Calculated properties

At the LAK level, Ni2Mo3O8 (space group P6_3mc) shows a net spin moment of 0.31 μB per atom.